When a F atom occupying an O lattice site (F$_{\mathrm{O}}$) in SrCa$_{2}$TeO$_{6}$ [R-3, no. 148] (substitution level 1/18) is calculated with DFT-HSE06, the unit-cell parameter a is 5.947 Å, the cell parameter along the c axis is 14.41 Å and the atomic volume change ΔΩ/Ω$_{0}$ is 3.060 %.
We ran HISS on a neutral S vacancy (site 2 of 3) in a sheet of ZnPS3 (30-atom cell) (remark: doubtful) and found that its ionization potential is 7.4 eV.
We ran PBEsol+DMFT on LaCo12B6 [R-3m] and found that its max. long-lived d moment (PM state) is 0.381 Bohr magnetons and its maximum instantaneous local moment of a d shell is 1.488 Bohr magnetons.
When Nb substituting for Ta in TaVN [P3m1] (1 in 9) is calculated with DFT-PBEsol, the energy of substitution is 0.0 eV.
We ran rVV10 on W$_{4}$Te$_{5}$S$_{3}$ [Cm, no. 8] (remark: doubtful) and found that its electron effective mass m* is 0.57 m₀.
We ran r2SCANh on a P atom occupying a N lattice site (P$_{\mathrm{N}}$) (site 1 of 4) in ScIn$_{3}$Al$_{4}$N$_{8}$ [C2, no. 5] (substitution level 1/16) and found that its computed largest gap near E$_{F}$ is 2.072 eV and its computed HOMO-LUMO gap is 2.072 eV.
We ran DFT-r2SCAN on an Ag atom occupying a W lattice site (Ag$_{\mathrm{W}}$) in WRh$_{3}$ [P6$_{3}$/mmc, no. 194] (substitution level 1/6) and found that its N(E) within ~0.4 eV of E$_{F}$ is 0.798 states/eV per atom.
When the (100) surface plane of Ir$_{2}$Si [Pnma, no. 62] (13.1 Å thick) is calculated with DFT-r2SCAN, the surface energy is 2.5 J/m2.
We ran DFT (LDA) on a neutral Si monovacancy (V$_{\mathrm{Si}}$) (site 4 of 8) in GeSi$_{4}$C$_{2}$ [Cm, no. 8] (42-atom supercell) and found that its N(E) within ~0.4 eV of E$_{F}$ is 0.171 states/eV per atom.
We ran DFT-r2SCAN on AgZn$_{2}$GaTe$_{4}$ [Pm, no. 6] and found that its Hill shear modulus is 18.29 GPa, its VRH-averaged elastic modulus E is 48.28 GPa, its highest Γ-point phonon frequency of the simulation cell is 219.0 cm^-1, its polycrystalline Poisson's ratio ν (Hill average) is 0.320, its longitudinal sound velocity v$_{l}$ (polycrystalline) is 3.479 km s⁻¹ and its isotropic aggregate V$_{S}$ is 1.791 km s⁻¹.
We ran r2SCAN+D3(BJ) on a neutral Nb monovacancy (V$_{\mathrm{Nb}}$) in Nb$_{2}$Pd$_{9}$Zn [P4/mmm, no. 123] (24-atom supercell) and found that its N(E) within ~0.4 eV of E$_{F}$ is 0.629 states/eV per atom.
When the (100) surface plane of CoPd$_{5}$ [Cmmm, no. 65] (3.8 Å thick) is calculated with PET-OMat-S (machine-learned potential), the surface energy is 1.5 J/m2.
We ran rVV10 on a sheet of At2Br [C2] (3 layers) and found that its electron effective mass m* is 0.49 m₀.
When the (11-20) surface plane of Zr$_{4}$GeC$_{2}$S [P-6m2, no. 187] (6.7 Å thick) is calculated with WC (remark: doubtful: it includes the strain energy of another functional's geometry), the surface energy is 2.4 J/m2.
When FePSe [P2$_{1}$/c, no. 14] is calculated with DFT-PBEsol, the cell volume per atom is 14 Å³/atom.
When a neutral Sb-on-Bi antisite in Cs4Cu2SbBi [Amm2] (32-atom cell, from the pure elements) is calculated with DFT-PBEsol, the E$_{form}$ is -0.3 eV.